DFT results

When CeFeIrP2 [I-4m2] is calculated with LDA, the volume per atom is 14.7 Å^3/atom. We ran GGA-PBEsol on Ge2SiC [Cm] and found that its mean density of states in a window of roughly ±0.2 eV centred on EF is 0.223 states/eV per atom.